DFT results

Task: estimate the CCSD(T)//ωB97X-D3(BJ) result for the electron-induced loss of a singly charged fluorine cation from gas-phase WF$_2$(OH) leaving neutral WF(OH) and 2 free electrons (remark: not checked against measurements; a ground state's spin is unsure).
Answer: reaction threshold energy from thermochemistry at 0 K 22.59 eV

Q: What does ωB97M-V//ωB97X-D3(BJ) give for the gas-phase dissociative electron attachment e⁻ + CH3C≡CH → C2H + CH3⁻ (parent molecule: propyne) (remark: not checked against measurements)?
A: The reaction threshold energy from thermochemistry at 0 K is 5.53 eV.

Task: estimate the B2GP-PLYP-D3(BJ)//ωB97X-D3(BJ) result for the FCO + H⁻ channel of DEA to gaseous HCOF (remark: not checked against measurements).
Answer: reaction threshold energy from thermochemistry at 0 K 3.70 eV

Q: What does r2SCAN-D4//ωB97X-D3(BJ) give for the gas-phase dissociative electron attachment e⁻ + AlH(OEt) → Al(OEt) + H⁻ (remark: not checked against measurements)?
A: The reaction threshold energy from thermochemistry at 0 K is 0.99 eV.